DFT results

MS2 gives In$_{4}$Se$_{3}$ in No. 58 a formation energy of -0.39 eV/atom. When NNaO2 (Imm2) is measured, the formation enthalpy is -359 kJ/mol (rhombic, 298 K). r2SCAN meta-GGA predicts that ferroelectric NNaO$_{2}$ has a formation energy of -0.93 eV/atom.